Computed values

cubic Au (gold) in Fm-3m, no. 225, V solute atom at an Au lattice site, coherent TB on (111),; r²SCAN (remark: an electronic state is unsure); magnetic moment of V (on the site nearest the fault plane) 2.53 μB; magnetic moment of V (far from the fault) 2.53 μB